InAlP2 [P-4m2], Cr on In's site; HSE; shortest Cr–P bond length, q = +1 2.36 Å; magnitude of the Cr displacement from its lattice site for defect charge +1 0.02 Å; shortest Cr–P bond length, q = 0 2.40 Å; magnitude of the Cr displacement from its lattice site for defect charge 0 0.02 Å; shortest Cr–P bond length, q = -1 2.43 Å; magnitude of the Cr displacement from its lattice site for defect charge -1 0.02 Å